DFT results

HfZr in P-6m2, at 3 GPa by r2SCAN → volume 22 Å³/atom
MgTe3 in P-421m, no. 113 by LDA → mean electron mass 0.15 m_e
Mg7La in P4/mmm, no. 123, ε_biax = -1% in the (001) plane by PBE+SOC → calculated band gap 0.0 eV
calcite-type AlBO3 in R-3c by HSE06@PBE → calculated smallest direct gap 8.102 eV